Crystal, System, Theory, Remark, "ΔE_seg (bulk Cu substitutional reference, negative = exothermic segregation) [eV]"
Cl solute at the Σ9(114)[1-10] STGB in fcc Cu, "substitutional at a Cu site 3.6 Å from the GB plane, one solute per 1.08 nm²", r²SCAN, this method missed its lab check, -0.36